DFT results

crystal; symmetry; case; theory; remark; result
In2ZnS2Se2; P1; pressure: 4 GPa; DFT-HSE06; -; calculated smallest direct gap 2.256 eV
InFeF6; P-1; -1.5% uniaxial strain along [11-20], other dimensions held; DFT-r2SCAN; -; magnetic moment 0.00 μB per atom
AlCuTi; P4/nmm; in the VCuAl lattice; DFT-r2SCAN; -; resistivity times mean free path, ρλ (along c) 16.88 10⁻¹⁶ Ω m²
ordered Zr0.5Ti0.5Se1.5S1.5; Pm; -; PET-OMAD-S+D3(BJ) (machine-learned potential); -; bulk modulus 51 GPa
Mo4W3Ta; Pmmm; (100) biaxial strain, ε = -1.5%; AM05; -; calculated band gap 0.00 eV
NaCaBN2; I-4m2; -; PET-OMAD-S (machine-learned potential); without LO-TO splitting; highest zone-center phonon 1648 cm⁻¹
Ru3Al; Fm-3m; -; DFT-HSE06; without LO-TO splitting; highest zone-center phonon 310 cm⁻¹
CaTaNbO6; Cm; -; DFT-PBEsol; -; "lowest optical phonon at the zone centre (negative if imaginary) 126.5 cm⁻¹; mean electronic relative permittivity 4.146; long-wavelength refractive index (mean over directions) 2.036"
SrCu2O2; I41/amd; -; DFT (LDA); -; volume 13.7 Å³ per atom
SnHf2SiO8; Cmmm; on the lattice of SnGe2SiO8; evGW@r²SCAN; -; calculated smallest direct gap 5.181 eV
Ba4PI4Br; C2/m; -; DFT-r2SCAN; doubtful: the cell and its end members may not have kept one structure; energy of mixing from Ba4PI5 and Ba4PBr5 in the C2/m structure 11.22 meV/atom
SnGe; R-3m; at 0.5 GPa; DFT-r2SCAN; -; "lattice constant a 4.321 Å; lattice constant c 21.43 Å; density 5.504 g/cm³; mean distance to the nearest neighbour 2.618 Å; shortest distance from Sn to its first shell of neighbours 2.642 Å; longest distance from Sn to its first shell of neighbours 2.746 Å"